According to DFT (r2SCAN), AgK<sub>2</sub>F<sub>4</sub> (P2<sub>1</sub>/c, monoclinic) has an elongation of the equilibrium morphology of 1.06, a flatness of the equilibrium crystal shape of 1.1, a relative area of the most exposed facet family in the Wulff construction of 34 %, an average surface energy γ<sub>avg</sub> of the Wulff particle of 0.26 J/m2, an E<sub>f</sub> of a 5 nm nanoparticle of -2.256 eV per atom and a degree of sphericity of the equilibrium crystal habit of 0.868.
According to DFT (r2SCAN), In<sub>3</sub>PS<sub>2</sub> (Immm, orthorhombic) has a magnetic moment per atom of 0.00 Bohr magnetons per atom.
At the r2SCAN+rVV10 level, Ga<sub>2</sub>SiS (P-4m2, tetragonal) shows an E<sub>form</sub> of -0.30 eV per atom.
At the DFT (r2SCAN) level, the (0001) surface of Sn(SeO4)2 (P-3) (against: water) shows an E<sub>vac</sub> − E<sub>VBM</sub> (semilocal DFT) of 9.60 eV and an electron affinity χ from a semilocal functional of 6.77 eV.
At the r2SCAN+rVV10 level, Ti<sub>3</sub>Ba<sub>3</sub>O<sub>8</sub> (C2/m, monoclinic) shows a K<sub>0</sub> of 149 GPa.
According to DFT (PBEsol), Zr6Sb2N (C2/m) has a volume of 19.8 Å³ per atom.
At the DFT (r2SCAN) level, the (10-1) ZnNi<sub>3</sub>Y<sub>4</sub> surface (Pm, monoclinic) (treated as non-magnetic) shows an E<sub>surf</sub> of 1.13 J/m2.
According to r2SCAN+rVV10, the (110) NbSi surface (Pnma, orthorhombic) has an electron work function of 4.17 eV.
According to DFT (r2SCAN), CuAg<sub>2</sub>SbTe<sub>4</sub> (I-4, tetragonal) has a volume of 31.3 Å³ per atom.